DFT results

With PBEsol, we obtain for a neutral Zn vacancy in MgZnO2 (space group P-4m2) (32-atom cell) a mean outward shift of the defect site's first shell of neighbours of 0.240 Å and a largest shift of a host atom of 0.245 Å.
Calculations on a neutral Mg monovacancy (site 1 of 6) in ordered Mg3Sb0.5As1.5 (space group Cm, monoclinic) (30-atom cell) with r²SCAN yield a mean outward shift of the defect site's first shell of neighbours of 0.038 Å and a largest shift of a host atom of 0.252 Å.